Calculations on Sc2In2GaN5 (Cm) with PET-OMat-S (machine-learned potential) yield a cell volume per atom of 12 A^3/atom.